First-principles data

HSE06+SOC predicts that the Mg₀.₉₃₇₅Zn₀.₀₆₂₅S/MgS heterojunction, coherently strained to (001)-oriented ZnSe has an E_c(MgS) - E_c(Mg0.9375Zn0.0625S) of 0.0619 eV, an E_v(Mg0.9375Zn0.0625S) - E_v(MgS) of 0.0918 eV, a calculated E_g(Mg0.9375Zn0.0625S) of 4.39 eV and a calculated E_g(MgS) of 4.54 eV.
HSE06+SOC predicts that the Ga₀.₇₅In₀.₂₅Sb/Al₀.₆₂₅In₀.₃₇₅Sb heterojunction, coherently strained to (001)-oriented In₀.₁₂₅Al₀.₈₇₅Sb has an E_c(Al0.625In0.375Sb) - E_c(Ga0.75In0.25Sb) of 0.711 eV, an E_v(Ga0.75In0.25Sb) - E_v(Al0.625In0.375Sb) of 0.234 eV, a calculated E_g(Ga0.75In0.25Sb) of 0.323 eV and a calculated E_g(Al0.625In0.375Sb) of 1.27 eV.
HSE06+SOC gives the Zn₀.₆₈₇₅Mg₀.₃₁₂₅O/Zn₀.₈₇₅Cd₀.₁₂₅O heterojunction, coherently strained to (0001)-oriented In₀.₃₁₂₅Al₀.₆₈₇₅N an E_c(Zn0.875Cd0.125O) - E_c(Zn0.6875Mg0.3125O) of -0.707 eV, a calculated E_g(Zn0.6875Mg0.3125O) of 3.15 eV and a calculated E_g(Zn0.875Cd0.125O) of 2.13 eV.
HSE06+SOC predicts that the In₀.₁₈₇₅Al₀.₃₇₅Ga₀.₄₃₇₅As/In₀.₅Ga₀.₅As₀.₈₁₂₅P₀.₁₈₇₅ heterojunction, coherently strained to (001)-oriented GaAs has an E_c(In₀.₅Ga₀.₅As₀.₈₁₂₅P₀.₁₈₇₅) - E_c(In₀.₁₈₇₅Al₀.₃₇₅Ga₀.₄₃₇₅As) of -0.409 eV, an E_v(In₀.₁₈₇₅Al₀.₃₇₅Ga₀.₄₃₇₅As) - E_v(In₀.₅Ga₀.₅As₀.₈₁₂₅P₀.₁₈₇₅) of -0.216 eV, a calculated E_g(In₀.₁₈₇₅Al₀.₃₇₅Ga₀.₄₃₇₅As) of 1.60 eV and a calculated E_g(In₀.₅Ga₀.₅As₀.₈₁₂₅P₀.₁₈₇₅) of 0.976 eV.
HSE06+SOC gives the Al₀.₁₈₇₅In₀.₈₁₂₅P/Al₀.₇₅In₀.₂₅As heterojunction, coherently strained to (001)-oriented In₀.₀₆₂₅Ga₀.₉₃₇₅As an E_c(Al0.75In0.25As) - E_c(Al0.1875In0.8125P) of 0.142 eV, an E_v(Al0.1875In0.8125P) - E_v(Al0.75In0.25As) of -0.176 eV, a calculated E_g(Al0.1875In0.8125P) of 1.87 eV and a calculated E_g(Al0.75In0.25As) of 1.83 eV.
a dielectric-dependent hybrid+SOC predicts that SrSn0.75Ge0.25O3/K0.5Ag0.5Ta0.75Sb0.25O3 on K0.5Ag0.5Ta0.75Sb0.25O3(001) (remark: this method failed a lab check: barrier for electrons) has an E_c(K₀.₅Ag₀.₅Ta₀.₇₅Sb₀.₂₅O₃) - E_c(SrSn₀.₇₅Ge₀.₂₅O₃) of 0.167 eV.
HSE06+SOC predicts that the Ga0.3125In0.6875P/Ga0.3125Al0.6875As heterojunction, coherently strained to (110)-oriented Ga0.3125Al0.6875As has an E_c(Ga0.3125Al0.6875As) - E_c(Ga0.3125In0.6875P) of 0.258 eV, an E_v(Ga0.3125In0.6875P) - E_v(Ga0.3125Al0.6875As) of 0.0189 eV, a calculated E_g(Ga0.3125In0.6875P) of 1.69 eV and a calculated E_g(Ga0.3125Al0.6875As) of 1.97 eV.
a dielectric-dependent hybrid+SOC gives the PbSnO3/Pb0.5Ba0.5SnO3 heterojunction, coherently strained to (001)-oriented Pb0.5Ba0.5SnO3 (remark: this method failed a lab check: barrier for electrons) an E_c(Pb0.5Ba0.5SnO3) - E_c(PbSnO3) of -0.496 eV.